DFT results

At the PBEsol ΔSCF on r2SCAN+rVV10 geometries level, a surface Ru atom (bonded to 9 Ru, and to W of the adsorbate; level with the adsorbate-free surface's top heavy atom) beside reacted W(NtBu)2(NMe2)2 (split into C10H24N3W (on Ru) and C2H6N (on Ru)) on adsorbate-free Ru (0001) facet (adsorption density 0.63 nm⁻²) (remark: its lab check passed, but had no case like this; other products may be lower) shows a Ru 3d5/2 core-level binding energy relative to EF (calibrated against one experimental peak) of 279.67 eV and a Ru 3d5/2 BE shift from the substrate signal of -0.32 eV.